hexagonal YMnC$_{2}$ (#194), neutral manganese vacancy ($\mathrm{V_{Mn}}$), 32-atom cell by HISS => near-Fermi-level density of states (DOS, window half-width ≈ 0.4 eV) 0.185 states/eV per atom, spin polarisation near the Fermi level -33.62 %, cell spin magnetic moment 23.4 μ_B, max. atomic spin moment m$_{s}$ 3.671 μ_B
delta′-dititanium nitride, substitutional niobium impurity at the titanium site ($\mathrm{Nb_{Ti}}$), 1 in 20 by HSE06 => near-Fermi-level density of states (DOS, window half-width ≈ 0.4 eV) 0.316 states/eV per atom
tetragonal Sr$_{2}$PdIn$_{2}$Sn$_{4}$ (#139) by HSE06 => near-Fermi-level density of states (DOS, window half-width ≈ 0.4 eV) 0.430 states/eV per atom
tetragonal BaAu$_{3}$Ge (#129), substitutional indium impurity at the gold site ($\mathrm{In_{Au}}$) (site 1 of 3), 8.33% In by HSE06 => near-Fermi-level density of states (DOS, window half-width ≈ 0.4 eV) 0.354 states/eV per atom
monoclinic MnPt$_{5}$ (#12), neutral manganese antisite on the platinum site ($\mathrm{Mn_{Pt}}$) (site 3 of 3), 36-atom cell by LDA => near-Fermi-level density of states (DOS, window half-width ≈ 0.4 eV) 1.039 states/eV per atom, spin polarisation near the Fermi level 4.19 %, cell spin magnetic moment 3.772 μ_B, max. atomic spin moment m$_{s}$ 3.520 μ_B
La5In3O (Fmmm), Ge substituting for In (9-fold site), 1 in 12 by MVS (remark: doubtful: the average over energy may be far from the value at the Fermi level itself, and can even change the other way) => near-Fermi-level density of states (DOS, window half-width ≈ 0.4 eV) 0.717 states/eV per atom
NbRu2Al (Fm-3m), Pb substituting for Nb, 1 in 8 by HISS => near-Fermi-level density of states (DOS, window half-width ≈ 0.4 eV) 0.209 states/eV per atom
WPt (Amm2) by LDA => near-Fermi-level density of states (DOS, window half-width ≈ 0.4 eV) 0.611 states/eV per atom
Ba3Ta4O12 (Im-3m), Bi substituting for Ta, 1 in 8 by PBEsol => near-Fermi-level density of states (DOS, window half-width ≈ 0.4 eV) 0.090 states/eV per atom
AgNi5Te8 (I-4m2), neutral Te vacancy (next to 1 Ag and 3 Ni), 28-atom cell by LDA => near-Fermi-level density of states (DOS, window half-width ≈ 0.4 eV) 0.624 states/eV per atom
orthorhombic PbCd$_{4}$SeTe$_{4}$ (#69) by BLYP => near-Fermi-level density of states (DOS, window half-width ≈ 0.4 eV) 0.351 states/eV per atom
trigonal ZrMoSe$_{3}$Te (#156), substitutional phosphorus impurity at the selenium site ($\mathrm{P_{Se}}$) (site 3 of 3), 1 in 12 by LDA => near-Fermi-level density of states (DOS, window half-width ≈ 0.4 eV) 0.393 states/eV per atom
ZrTiN2 (P-3m1), neutral N vacancy (next to 3 Ti and 3 Zr), 32-atom cell by PBEsol => near-Fermi-level density of states (DOS, window half-width ≈ 0.4 eV) 0.380 states/eV per atom
trigonal HfPdGe (#157), substitutional antimony impurity at the germanium site ($\mathrm{Sb_{Ge}}$) (next to 6 Hf and 3 Pd), 1 in 9 by r²SCAN => near-Fermi-level density of states (DOS, window half-width ≈ 0.4 eV) 0.312 states/eV per atom
6R-TaSe2 (R3m) by r2SCAN+D3(BJ) => near-Fermi-level density of states (DOS, window half-width ≈ 0.4 eV) 0.529 states/eV per atom
tetragonal Ti$_{2}$Pt$_{9}$Ge (#123), neutral platinum vacancy ($\mathrm{V_{Pt}}$) (site 1 of 4), 24-atom cell by MGGAC (remark: doubtful: the average over energy may be far from the value at the Fermi level itself, and can even change the other way) => near-Fermi-level density of states (DOS, window half-width ≈ 0.4 eV) 0.458 states/eV per atom
tetragonal ScCu$_{2}$O$_{4}$ (#88) by PBEsol => near-Fermi-level density of states (DOS, window half-width ≈ 0.4 eV) 0.413 states/eV per atom, spin polarisation near the Fermi level 27.75 %, max. atomic spin moment m$_{s}$ 0.227 μ_B
orthorhombic NbPdGe (#62) by HSE06 => near-Fermi-level density of states (DOS, window half-width ≈ 0.4 eV) 0.428 states/eV per atom
tetragonal Y$_{2}$BiO$_{2}$ (#139) by vdW-DF => near-Fermi-level density of states (DOS, window half-width ≈ 0.4 eV) 0.128 states/eV per atom
Ba2Pd4AuSn3 (C222), Al substituting for Sn (5-fold site), 1 in 9 by PBEsol => near-Fermi-level density of states (DOS, window half-width ≈ 0.4 eV) 0.533 states/eV per atom
monoclinic ordered CaMg$_{0.5}$Zn$_{0.5}$Bi$_{2}$ (#5), substitutional gold impurity at the zinc site ($\mathrm{Au_{Zn}}$), 1 in 4 by HSE06 => near-Fermi-level density of states (DOS, window half-width ≈ 0.4 eV) 0.159 states/eV per atom
monoclinic In$_{6}$GaN$_{2}$As$_{5}$ (#8), substitutional tin impurity at the indium site ($\mathrm{Sn_{In}}$) (site 2 of 6), 1 in 18 by BEEF-vdW => near-Fermi-level density of states (DOS, window half-width ≈ 0.4 eV) 0.101 states/eV per atom
trigonal NbW$_{2}$MoTe$_{8}$ (#156), neutral molybdenum antisite on the tungsten site ($\mathrm{Mo_{W}}$) (site 1 of 2), 36-atom cell by HSE06 => near-Fermi-level density of states (DOS, window half-width ≈ 0.4 eV) 0.239 states/eV per atom
tetragonal ScCoAl$_{5}$ (#123) by r2SCAN+rVV10 => near-Fermi-level density of states (DOS, window half-width ≈ 0.4 eV) 0.308 states/eV per atom